First-principles data

In6AlP7 (space group C2), Pb replacing In (Pb_In) (site 3 of 3), 1-in-12 replacement; TASK; total magnetic moment per cell: 1 μ_B; maximum local spin moment: 0.119 μ_B